First-principles data

When the Cu(Zn)–N(O) center in zinc monoxide (ZnO) (charge state 0, Cs symmetry) is calculated with RPBE at r²SCAN's lattice, the nitrogen–copper bond distance in the defect center is 1.842 Å.